DFT results

| Formula | Space group | Case | Method | Remark | E_f [eV/atom] |
|---|---|---|---|---|---|
| In3AlGaP5 | Pm, No. 6 | - | AM05 | doubtful: it includes the strain energy of another functional's geometry | -0.27 |
| As5P | Aem2, No. 39 | nanosheet, 1-layer-thick film | r2SCAN+D3(BJ) | doubtful: it includes the strain energy of another functional's geometry | 0.16 |